Calculated properties

formula, space group, system, method, result
SrBiSbO6, P-31c, at 300 K, DFT-r2SCAN, "κL 6.7 W/m·K; κL (isotopically pure) 6.7 W/m·K; κ_lat (grain size 100 nm) 4.2 W/m·K; lattice thermal diffusivity (D_lat) 3.2 mm²/s; heat capacity at constant volume (Cv) 2.10 MJ/(m³ K); anharmonic linewidth/frequency (heat-capacity-weighted, %) 1.2"
cadmium metaarsenate, "P-31m, No. 162", temp. 300 K, DFT-r2SCAN, phonon thermal conductivity along the a axis 15 W/m·K; lattice thermal conductivity along the b axis 15 W/m·K; κph ∥ c 6.5 W/m·K